1. clean Si(001)-2×1, with its top layer of As, neutral N atom on Si's site, 2.36 nm² cell: r2SCAN+rVV10 (remark: this method missed its lab check; includes a rearrangement of the surface) segregation energy from the ninth atomic layer to the second atomic layer (negative if favourable) 0.13 eV, segregation energy from the ninth atomic layer to the third atomic layer (under a dimer row) (negative if favourable) -0.68 eV, segregation energy from the ninth atomic layer to the fourth atomic layer (between the dimer rows) (negative if favourable) 0.24 eV, segregation energy from the ninth atomic layer to the fourth atomic layer (under a dimer row) (negative if favourable) -0.34 eV, segregation energy from the ninth atomic layer to the sixth atomic layer (negative if favourable) 0.03 eV
2. clean Si(001)-2x1, P top layer, neutral N atom on Si's site, 2.36 nm² cell: r2SCAN+rVV10 (remark: this method missed its lab check; includes a rearrangement of the surface; the dopant has lost some of that site's bonds) segregation energy from the ninth atomic layer to the second atomic layer (negative if favourable) -0.02 eV, segregation energy from the ninth atomic layer to the third atomic layer (between the dimer rows) (negative if favourable) 0.34 eV